Calculated properties

According to r2SCAN, AlK₅O₄ (Pbca) has a K0 of 35 GPa.
According to PBEsol, Ag₃Cs₇ (P3̄m1) has a K0 of 5 GPa.
According to r2SCAN, Zn₂AgTlAs₂S₆ (I222) has a K0 of 37 GPa.
At the r2SCAN+rVV10 level, Sn3Te2Se (Cm) shows a K0 of 36 GPa.
At the r2SCAN level, InBi (P4/mmm) shows a K0 of 43 GPa.
According to r2SCAN, CrTaB₂ (Amm2) has a K0 of 300 GPa.
According to r2SCAN+rVV10, RaPo (Fm-3m) has a K0 of 27 GPa.
According to r2SCAN, Sc₁₂Ni₃N₁₂H₂ (P2₁/m) has a K0 of 207 GPa.
At the r2SCAN level, MoTi₂C₂N (P6₃/mmc) shows a K0 of 307 GPa.
At the r2SCAN+rVV10 level, SnRb₂Cl₂F₂ (Pnma) shows a K0 of 19 GPa.
According to r2SCAN+U, Ni₃KCs₂O₆ (P6/mmm) has a K0 of 37 GPa.
According to r2SCAN, Ni₂SrAs₄ (I4/mmm) has a K0 of 82 GPa.
At the r2SCAN level, TaSnS₃ (Pnma) shows a K0 of 27 GPa.
According to r2SCAN, Fe₄SrO₇ (P3̄1c) has a K0 of 132 GPa.
At the PBEsol level, Al₂GaC (P3m1) shows a K0 of 112 GPa.
According to r2SCAN+D4, LiSiS (R3̄m) has a K0 of 53 GPa.
According to r2SCAN, WSi (P6̄m2) has a K0 of 230 GPa.
According to r2SCAN, NaGeB₆ (Imma) has a K0 of 147 GPa.
At the r2SCAN level, La₂SrSi₆ON₁₀ (P4bm) shows a K0 of 148 GPa.
At the r2SCAN level, SnInSbO₆ (P4₂nm) shows a K0 of 200 GPa.
At the r2SCAN level, AlGa₂Li (P4/mmm) shows a K0 of 63 GPa.
According to r2SCAN+U, Ni₃Zn₁₀O₁₆ (C2/m) has a K0 of 157 GPa.
At the r2SCAN level, Be₂W (Fd3̄m) shows a K0 of 230 GPa.
According to LDA, Hf₃ScN₄ (R3̄m) has a K0 of 281 GPa.